First-principles data

Formula, Space group, Functional, Magnitude of d33 along [001] [pC/N]
TiGeO4, I41md, "r²SCAN, for one domain at 0 K", 0.9
NaNO3, Cc, "PBEsol, for one domain at 0 K", 9.3